- H$_{2}$O* dissociation to OH* + H* on Br/Mo(110) with 6.2 Br atoms/nm², 1.12 nm² surface supercell: harmonic transition-state theory on optB88-vdW//rev-vdW-DF2 (remark: the same calculation in rev-vdW-DF2 missed its lab check on clean surfaces' barriers) log10 of the forward rate coefficient in s⁻¹ at 200 °C 7.6, log10 of the forward rate coefficient in s⁻¹ at 300 °C 8.5, log10 of the forward rate coefficient in s⁻¹ at 400 °C 9.1, base-10 logarithm of the per-site reverse rate constant in s⁻¹ at 300 °C and unit coverages -1.5
- splitting of surface-bound RuO(acac) into RuO* and acac* at Ru(0001), acac: acetylacetonate: harmonic transition-state theory on rev-vdW-DF2 (remark: this method missed its lab check on barriers; close to its periodic image, so may depend on the cell's size; the barrier may be too low, as DFT didn't follow the whole path) log10 of the forward rate coefficient in s⁻¹ at 200 °C 5.3, log10 of the forward rate coefficient in s⁻¹ at 300 °C 6.7, log10 of the forward rate coefficient in s⁻¹ at 400 °C 7.6, base-10 logarithm of the per-site reverse rate constant in s⁻¹ at 300 °C and unit coverages 6.8